DFT results

crystal  case  functional  remark  ¹⁷O C_Q [MHz]
amorphous InGaZnO4 of low density (4.75 g/cm³)  O atom (bonded to 3 Ga; 2.79 Å from the defect) at an O vacancy (charge +2; the missing O was bonded to 2 Ga and 1 Zn; nearest metals Ga at 2.5 Å, Ga at 2.9 Å, Zn at 3.0 Å, Ga at 3.6 Å and In at 3.8 Å)  HSE06 on r2SCAN geometries  such values missed their lab check; a learned potential made the glass  5.01